First-principles data

| compound | system | theory | remark | result |
|---|---|---|---|---|
| B-tantalum pentoxide | Mn atom occupying a Ta lattice site (MnTa) | HSE | less sure for a partly filled d or f shell; the host's gap is unsure; this method missed its lab check | (+/0) thermodynamic transition level above the valence band edge 0.86 eV; donor ionization energy (+/0) 3.90 eV; acceptor ionization energy (0/-) 1.19 eV; (0/-) thermodynamic transition level below the conduction band edge 3.57 eV; (-/2-) thermodynamic transition level above the valence band edge 2.39 eV; (-/2-) thermodynamic transition level below the conduction band edge 2.37 eV |
| OH on S's site in free-standing monolayer 1T-HfS2 | - | r2SCAN+rVV10 | depends on the cell's size; such values missed their lab check | acceptor ionization energy (0/-) 1.76 eV; (0/-) thermodynamic transition level below the conduction band edge -0.13 eV; absolute (0/-1) transition level (vacuum level = 0) -4.95 eV |